compound; system; theory; mean length of the Sn atom's bonds to the host (in the sixth atomic layer) [Å]; mean length of the Sn atom's bonds to the host (in the ninth atomic layer) [Å]
H-covered Si(001)-2×1, strained by −3.0% in its plane; neutral Sn atom on Si's site, 2.22 nm² cell; r2SCAN+rVV10; 2.50; 2.50